First-principles data

1. c-silicon, Zr_i, charge 0, spin 1, about C3v symmetry, nucleus: Si with 4 Si at 2.34 to 2.47 Å and 1 Zr at 2.78 Å, 2.78 Å from the atom with the most spin, mean of 3 alike: DD-PBE0 on HSE06 geometries (remark: the ground state is unsure; not fully relaxed; the isotropic part lacks core polarization) A_iso(²⁹Si) -1.27 MHz, anisotropic HF interaction constant b for ²⁹Si (defined by A∥ = a + 2b) -5.64 MHz